According to ωB97X-D3(BJ), the gas-phase oxidative addition PtCl2(CO)2 + H2O → PtH(OH)Cl2(CO)2 has a O-H Mayer bond order (broken bond, in the product) of 0.02.